| formula | functional | remark | result |
|---|---|---|---|
| crystalline MoTaN<sub>2</sub> deposited on amorphous ZrO<sub>2</sub> | r²SCAN | a learned potential made the glass; this method failed its lab check | effective gate work function φ<sub>m</sub>,eff 3.894 eV |
| TaSi<sub>2</sub> on Ge(111) | r2SCAN with HSE06 band edges | - | n-type SBH 0.61 eV; p-type SBH 0.05 eV |
| crystalline Zr<sub>3</sub>NbC<sub>4</sub> deposited on amorphous Al<sub>2</sub>O<sub>3</sub>, interfacial oxygen 2 nm⁻² | r2SCAN with HSE06 band edges | a learned potential made the glass; doubtful | p-type SBH 4.651 eV |
| trigonal Nd<sub>2</sub>O<sub>2</sub>S(0001)/rhombohedral Al<sub>2</sub>O<sub>3</sub>(0001) interface | r2SCAN+rVV10 with HSE06 band edges | 4f levels left out | valence band offset of Nd<sub>2</sub>O<sub>2</sub>S with respect to Al<sub>2</sub>O<sub>3</sub> 1.49 eV; conduction band offset of Nd<sub>2</sub>O<sub>2</sub>S with respect to Al<sub>2</sub>O<sub>3</sub> -2.81 eV |